Calculated properties

1. CdGeN$_2$, (11$\bar{2}$0) surface slab, slab thickness of about 8 Å, indexed in the ordered cell, Cd atoms nearest the surface replaced with Hg: LDA electron affinity 5.4 eV
2. AlGa3Te2SeS, sheet: HSE (remark: doubtful: it includes the strain energy of another functional's geometry) energy of mixing from Al4Te2SeS and Ga4Te2SeS as such sheets -23.85 meV/atom
3. monoclinic CoCu (P2/m), (001)-oriented surface, 22.3 Å slab: GGA-PBEsol mean distance to the nearest neighbour 2.418 Å, distance between the film's outermost nuclei 20.43 Å, shortest distance between two atoms 2.363 Å
4. trigonal WMoSeTe$_3$ (P3m1), I$_{\mathrm{Te}}$ (site 2 of 3), substitution level 1/12: LDA (remark: doubtful: it includes the strain energy of another functional's geometry) substitution energy 0.5 eV
5. rhombohedral In$_4$GaP$_5$ (R3m), (11$\bar{2}$0)-oriented surface, 6.2 Å slab: GGA-PBE electron affinity 4.6 eV
6. Ni3Al5 (P4/mmm), neutral H interstitial, 32-atom cell, Al-rich: GGA-PBEsol defect formation energy 0.7 eV
7. SnZrGe2Si2N8 (Pm), Al substituting for Ge (site 1 of 2), 1 in 6: GGA-PBE substitution energy -1.3 eV
8. ε-W$_2$C, S$_{\mathrm{C}}$ (site 1 of 2), substitution level 1/9: r²SCAN density of states within about 0.4 eV of the Fermi level 0.437 states/eV per atom
9. orthorhombic Li$_2$GeO$_3$ (Cmc2$_1$): GGA-PBEsol energy of formation -2.1 eV/atom
10. monoclinic W$_5$Re$_2$ (C2/m), (110)-oriented surface, 4.3 Å slab: GGA-PBEsol mean distance to the nearest neighbour 2.485 Å, distance between the film's outermost nuclei 3.121 Å, shortest distance between two atoms 2.447 Å
11. monoclinic In$_2$GeSiO$_7$ (Cm), F$_{\mathrm{O}}$ (site 3 of 5), substitution level 1/21: LDA (remark: doubtful: it includes the strain energy of another functional's geometry) substitution energy 0.7 eV
12. orthorhombic In$_2$AlP$_3$ (Imm2), (100)-oriented surface, 8.1 Å slab: GGA-PBEsol surface energy 0.8 J/m2